Computed values

- Au2BrI (P42cm): rVV10 effective mass of electrons 0.49 mₑ
- Cs3RbNi2Bi4 (Amm2, #38): r2SCAN effective mass of electrons 0.31 mₑ
- Hf2ZrS3Se3 (P31m, #157), isolated sheet, 3-layer stack: HSE06+D3 effective mass of electrons 0.42 mₑ
- CaAl2B2O7 (R-3c, #167): BEEF-vdW effective mass of electrons 0.56 mₑ
- ordered GaAs0.8Sb0.2 (I-4, #82): PBEsol (remark: doubtful: the gap is so narrow that the bands may be inverted) effective mass of electrons 0.02 mₑ
- ZrSnSSe3 (Pm, #6), isolated sheet, 2-layer stack: r²SCAN+D3(BJ) effective mass of electrons 0.62 mₑ
- YCuOSe (P4/nmm, #129): r2SCAN effective mass of electrons 0.28 mₑ
- KBaSb (P6_3/mmc, #194): AM05 (remark: doubtful) effective mass of electrons 0.26 mₑ
- CsKI2O6 (Pm): r2SCAN effective mass of electrons 0.56 mₑ
- LaAlS3 (R-3c): LDA effective mass of electrons 0.74 mₑ
- Li2BaSiSTe3 (Cm, #8): HSE06 effective mass of electrons 0.34 mₑ
- FrNa2AsS4 (I-42m): r²SCAN+D3(BJ) effective mass of electrons 0.85 mₑ
- Sb6TeO12 (R-3, #148): rev-vdW-DF2 (remark: doubtful) effective mass of electrons 2.11 mₑ
- Y6Ga2Se9S3 (P1, #1): r2SCAN (remark: doubtful) effective mass of electrons 0.75 mₑ
- Ag4Hf2S4TeSe (Cm, #8): PBEsol effective mass of electrons 0.27 mₑ
- K3ScH6 (C2/m, #12): PBEsol effective mass of electrons 0.85 mₑ
- PbGe2Br6 (C2/m), sheet, 3 layers: HISS effective mass of electrons 0.30 mₑ
- K2ScInO4 (P2/m): r2SCAN effective mass of electrons 0.39 mₑ
- Ba4Zn2BiSb3 (Cm, #8): r2SCAN effective mass of electrons 0.16 mₑ
- USeO5 (P2_1/m, #11), isolated sheet, layer number N = 1: HSE06+D3(BJ) effective mass of electrons 5.32 mₑ